DFT results

According to r²SCAN, Zr5Al3C2 in Pmmn has a cell volume per atom of 17.3 Å^3/atom.